HSE12s run on LaCrCl₂F₄ (I4/mmm), biaxial ε∥ = +1%, (001) plane finished: theoretical band gap = 4.73 eV
evGW0@r2SCAN run on K₂Al₃ (I4/mmm), in the K₂In₃ lattice finished: theoretical band gap = 0.76 eV
PET-OMat-S (machine-learned potential) run on Fe₆AlGe (P4/mmm) finished: volume = 12.1 Å³/atom
HSE06 run on Ga2B2P3Sb (R3m) (remark: doubtful) finished: electron effective mass = 0.34 m_e
PET-OMat-S (machine-learned potential) run on Gd₂Zn₂Cu (C2/m) finished: shear modulus (Hill average) = 15.67 GPa, Young's modulus (Hill average) = 43.17 GPa, Poisson's ratio (Hill average) = 0.378, longitudinal speed of sound in a polycrystal = 3.188 km/s, transverse speed of sound in a polycrystal = 1.415 km/s, elastic Debye temperature = 170.7 K
AM05 run on simple cubic Si finished: density of states within about 0.2 eV of the Fermi level = 0.416 states/eV per atom, mean Fermi velocity = 13.37 10⁵ m/s
r2SCAN run on LaBiAl₂O₆ (P4/mmm) finished: volume = 10.7 Å³/atom
DD-r2SCANH run on β-SrGeP₂O₈, biaxial ε∥ = +1.2%, (001) plane finished: theoretical band gap = 8.35 eV